| Crystal | Space group | Case | Functional | Remark | Result |
|---|---|---|---|---|---|
| trirutile lithium hexafluorotitanate | - | - | r2SCAN+rVV10 | - | formation energy -3.54 eV per atom |
| BiCaRh(101) surface | Pnma, #62 | - | GGA-PBEsol | - | workfunction 3.23 eV |
| CsCuO | I4/mmm | - | r²SCAN | - | formation energy -1.07 eV per atom |
| OsSbTh2 | P2_1/m, #11 | - | r2SCAN+rVV10 | - | rigidity modulus 39 GPa; Young modulus 104 GPa |
| B8Pd15Ru | Cm, #8 | - | r²SCAN | - | rigidity modulus 51 GPa; Young modulus 139 GPa |
| SmBi2O4Br | P4/mmm | - | r2SCAN+D4 | 4f levels left out | computed energy gap 1.68 eV |
| NbCoSn | F-43m | (210) surface, no spin | r²SCAN | - | surface energy 2.47 J m-2 |
| Nowotny phase NNb5Si3(10-11) surface | - | - | r²SCAN | - | surface energy 2.32 J m-2 |
| N2Zr5 | C2/c, #15 | Cu interstitial | GGA-PBEsol | - | single-atom copper binding energy in the host -1.50 eV; volume occupied by a single inserted Cu atom 14.5 Å3; net cell magnetic moment change ΔM for one added Cu atom 0.00 μB |
| Ni5Pd7 | C2/m | (310) surface | r²SCAN | - | surface energy 1.57 J m-2 |
| LiAg7Ta4Nb4O24 | I4mm | (112) surface | r²SCAN | - | surface energy 1.16 J m-2 |
| K2Cd2O3 | P21/c | - | G0W0 from r2SCAN, before the exciton | - | one-shot GW bandgap before subtracting the exciton binding energy 2.15 eV |